Simulation summary

Calculations on SrNiAl2 (space group R-3m, #166) with OFR2 (remark: doubtful: it includes the strain energy of another functional's geometry) yield a formation energy per atom of -0.37 eV per atom.